DFT results

Q: What does r2SCAN give for carbon at the coincidence-lattice interface of molybdenum (110) with the oxygen-terminated (0001) face of α-quartz SiO2 (lowest-energy interstitial site, 1 solute per 1.19 nm², 17:6 surface-cell coincidence, twist 4.7°, SiO2 strain -0.9% and -4.3%) (remark: not checked against measurements; an idealized interface, with no sites tried inside the SiO2; the partner has distorted)?
A: The segregation energy from interstitial solution in bulk molybdenum (negative when the solute is bound) is -1.46 eV.